r2SCAN predicts that tetragonal Mo3GeSi2 (space group P4/mmm, no. 123) has a mass density of 8.075 g/cm³, a ⟨dNN⟩ of 2.634 Å, a lattice parameter a of 3.054 Å, a lattice parameter c of 9.188 Å and an average distance from the Mo site to its first coordination shell of 2.789 Å.
HSE06+D3 gives orthorhombic silyl bromide (space group Cmc21, no. 36) (under an applied pressure of 3 GPa) a lattice parameter a of 6.635 Å, a unit-cell parameter b of 5.323 Å, a lattice parameter c of 8.126 Å, a mass density of 2.569 g/cm³, a ⟨dNN⟩ of 1.621 Å and a shortest Br nearest-neighbour distance of 2.239 Å.
vdW-DF3-opt1 gives cubic Ta3Sn (space group Pm-3n, no. 223) (-2.4% isotropic strain within the (001) plane) a DOS near EF (about ±0.2 eV) of 1.083 states/eV per atom, an E_strained − E_unstrained of 21.87 meV/atom and an avg. in-plane stress (+ = tension) of -9.015 GPa.
PET-OMAD-S (machine-learned potential) predicts that Ba2AuAs (space group R3m) has a min. optical phonon freq. at Γ (imag. as negative) of 51.42 cm-1, a lattice thermal conductivity at 300 K, averaged over x, y and z of 0.742 W m⁻¹ K⁻¹, a lattice contribution to the thermal conductivity normal to the c axis at 300 K of 0.732 W m⁻¹ K⁻¹, a κL along the c axis at 300 K of 0.760 W m⁻¹ K⁻¹ and an average κL at 300 K (isotopically pure) of 0.742 W m⁻¹ K⁻¹.